Calculated properties

According to hybrid DFT (HSE06), MgN2Ti (R-3m, No. 166) has a net magnetic moment μ of 0.00 μB/atom.
According to hybrid DFT (HSE06), SrBiO3 (P21/c) has a net magnetic moment μ of 0.00 μB/atom.
At the DFT (r2SCAN) level, H6Nb2Zr (Immm, No. 71) shows a net magnetic moment μ of 0.00 μB/atom.
At the DFT (r2SCAN) level, CoGe3Ho (I4mm, No. 107) (remark: 4f moments left out) shows a net magnetic moment μ of 0.00 μB/atom.
At the DFT (r2SCAN) level, GeMnV6 (P4/mmm, No. 123) shows a net magnetic moment μ of 0.09 μB/atom.
According to DFT (r2SCAN), NiSiSr2 (R3m, No. 160) (remark: the magnetic order is undecided) has a net magnetic moment μ of 0.04 μB/atom.
At the r²SCAN+rVV10 level, AuCsTe (Pmma, No. 51) shows a net magnetic moment μ of 0.00 μB/atom.
At the DFT (r2SCAN) level, Al5Ba5Cd (P-6m2, No. 187) shows a net magnetic moment μ of 0.00 μB/atom.